First-principles data

1. Al₅Cu₃Ag₂ (space group C2/m, monoclinic), shear strain of +2.25% between the [001] and [010] directions: DFT (PBEsol) mean NN distance 2.480 angstrom, shortest center-to-vertex distance in the Ag coordination polyhedron 2.657 angstrom, distance from Ag to its farthest first-shell neighbor 2.782 angstrom
2. FeZr₆Te₂ (space group P-62m, hexagonal), shear strain of +2.25% between the [0001] and [11-20] directions: r2SCAN meta-GGA mean NN distance 2.785 angstrom, shortest center-to-vertex distance in the Zr coordination polyhedron 2.561 angstrom, distance from Zr to its farthest first-shell neighbor 3.605 angstrom
3. PdMg (space group Pm-3m), on the lattice of PdAl: r2SCAN meta-GGA mean NN distance 2.643 angstrom, mean Mg-site bond distance (CN = 8) 2.643 angstrom
4. CrHfCN (space group R3m, rhombohedral), cell parameters taken from HfWCN: DFT (PBE) mean NN distance 2.173 angstrom, mean Cr-site bond distance (CN = 6) 2.207 angstrom
5. ordered PbS₀.₅Se₀.₅, two-dimensional structure: DFT (PBEsol) mean NN distance 2.727 angstrom, thickness d from the bottommost to the topmost atom 2.780 angstrom, a 4.254 angstrom, unit cell dimension b 4.256 angstrom, mean radius of the first coordination shell around the lead site 2.928 angstrom
6. NiRu₃Si₄ (space group R3, rhombohedral), cell parameters taken from Co₃NiSi₄: DFT (PBEsol) mean NN distance 2.293 angstrom, mean Ru-site bond distance (CN = 13) 2.524 angstrom
7. FeCrTi₂ (space group P4/mmm, tetragonal), cell parameters taken from V₂CrFe: DFT (PBEsol) mean NN distance 2.462 angstrom, mean Ti-site bond distance (CN = 8) 2.468 angstrom
8. GeSSe, sheet, -1.5% biaxial strain in its plane: DFT (PBEsol) (remark: doubtful: the k-mesh, or the interpolation on it, may be too coarse) mean NN distance 2.453 angstrom, thickness d from the bottommost to the topmost atom 2.961 angstrom, shortest center-to-vertex distance in the S coordination polyhedron 2.410 angstrom, distance from S to its farthest first-shell neighbor 2.410 angstrom
9. CrMnBi2 (space group P-3m1), on the lattice of CrMnSb2: DFT (PBE) mean NN distance 2.733 angstrom, mean Bi-site bond distance (CN = 6) 2.734 angstrom
10. ReSSe, sheet, on the lattice of WSSe: DFT (PBEsol) mean NN distance 2.431 angstrom, thickness d from the bottommost to the topmost atom 3.251 angstrom, mean Re-site bond distance (CN = 6) 2.468 angstrom
11. MgTe (space group P6₃mc, hexagonal), uniaxial [11-20] strain of +3%, laterally clamped: DFT (PBEsol) mean NN distance 2.811 angstrom, shortest center-to-vertex distance in the Mg coordination polyhedron 2.810 angstrom, distance from Mg to its farthest first-shell neighbor 2.826 angstrom
12. RuWP₂ (space group Pmn2₁, orthorhombic), shear strain of +4.5% between the [100] and [001] directions: DFT (PBEsol) mean NN distance 2.430 angstrom, shortest center-to-vertex distance in the W coordination polyhedron 2.438 angstrom, distance from W to its farthest first-shell neighbor 2.489 angstrom